First-principles data

1. V6C3N in R3: DFT-PBEsol E_form -0.73 eV/atom
2. intermetallic GaY2Ag in Fm-3m: DFT-r2SCAN E_form -0.55 eV/atom
3. PbSi6C in P-42m: MS2 (remark: doubtful: it includes the strain energy of another functional's geometry) E_form 0.46 eV/atom
4. intermetallic Ti4WCo5 in P4/mmm: AM05 (remark: doubtful: it includes the strain energy of another functional's geometry) E_form -0.28 eV/atom
5. SrBaPCl in P3m1: DFT-PBEsol E_form -1.64 eV/atom
6. intermetallic LaZr2Zn in P4/mmm: r2SCAN+D3(BJ)-ATM E_form -0.04 eV/atom
7. Pb5S4Se in R3m: DFT (LDA) E_form -0.44 eV/atom
8. In3AlPSb3 in P3m1: DFT (LDA) E_form -0.09 eV/atom
9. AgZn2InO4 (silver zinc indium oxide) in I-42m: r2SCAN+rVV10 E_form -1.31 eV/atom
10. intermetallic HfTaAl4 in F-43m: DFT-r2SCAN E_form -0.38 eV/atom
11. Ti3S3Se2Te in Cm: TM (remark: doubtful: it includes the strain energy of another functional's geometry) E_form -1.23 eV/atom
12. Ti2CuAg3 in P-6m2: DFT-HSE06 E_form 0.15 eV/atom
13. MgZr3O (magnesium zirconium oxide) in Pm-3m: DFT-HSE06 E_form -1.04 eV/atom
14. Ga4AlP2As3 in R3m: PET-OMat-S (machine-learned potential) E_form -0.40 eV/atom
15. In2GaAs3 (indium gallium arsenide) in P3m1: DFT-r2SCAN E_form -0.39 eV/atom
16. WSi2C3 in P3m1: DFT-HSE06 (remark: doubtful: it includes the strain energy of another functional's geometry) E_form 0.15 eV/atom
17. Ni5PtB6 (nickel platinum boride) in Cm: DFT-r2SCAN E_form -0.11 eV/atom
18. RbInS2 (rubidium indium sulfide) in R-3m: AM05 E_form -1.00 eV/atom
19. intermetallic Ti3RuCd2 in P4/mmm: DFT-r2SCAN E_form -0.25 eV/atom
20. Zr2GaN (zirconium gallium nitride) in R-3m: DFT-PBEsol E_form -1.25 eV/atom
21. YAgSSe in P21: PET-MAD-S 1.6 (machine-learned potential) E_form -1.52 eV/atom
22. KTlH2I4 in I422: PET-MAD-S 1.6 (machine-learned potential) E_form -0.74 eV/atom
23. TiVRu2N2 (titanium vanadium ruthenium nitride) in Imm2: DFT-r2SCAN E_form -0.60 eV/atom
24. Fr2RbBiH5F in I4mm: DFT-r2SCAN E_form -0.49 eV/atom